First-principles data

formula  symmetry  case  theory  remark  result
Ti2InN  P63/mmc  +3% biaxial strain in the (0001) plane  r²SCAN  -  density of states within about 0.2 eV of the Fermi energy 0.584 states/eV per atom; ΔE vs. the undeformed cell 15.65 meV per atom; average of the two in-plane principal stresses (tension taken as positive) 6.054 GPa
Ba5LiZn4  P4/mmm  -  r²SCAN  -  density of states within about 0.2 eV of the Fermi energy 0.879 states/eV per atom; Hill shear modulus 12.27 GPa; modulus of elasticity (Hill average) 30.09 GPa; elastic stiffness coefficient c11 34.38 GPa; elastic stiffness coefficient c12 11.90 GPa; elastic stiffness coefficient c13 12.05 GPa
Sc3RuIr2Ga3  P-62m  -  MS-PBEl  doubtful  density of states within about 0.2 eV of the Fermi energy 0.749 states/eV per atom
Ba2In7Sn  P-4m2  uniaxial [110] strain of -1.5%, laterally clamped  r²SCAN  doubtful  density of states within about 0.2 eV of the Fermi energy 0.252 states/eV per atom
Sc2AsSb  P4/mmm  -  HSE03  -  density of states within about 0.2 eV of the Fermi energy 0.090 states/eV per atom
AgCu8  P-31m  uniaxial [1-100] strain of +1%, laterally clamped  GGA-PBEsol  doubtful: the k-mesh, or the interpolation on it, may be too coarse  density of states within about 0.2 eV of the Fermi energy 0.267 states/eV per atom
Ir3Cu  I4/mmm  -  r²SCAN  -  density of states within about 0.2 eV of the Fermi energy 0.917 states/eV per atom; ⟨vF⟩ 4.246 10⁵ m/s
Hf2Nb2CN  P3m1  -  r²SCAN  -  density of states within about 0.2 eV of the Fermi energy 0.581 states/eV per atom